Computed values

Formula & Symmetry & Method & Calculated band gap [eV] \\
\hline
SrMgRu2Ge2 & P4mm & HSE06 & 0.00 \\
ZrSnS$_{2}$ & #166 & HSE06 & 0.00 \\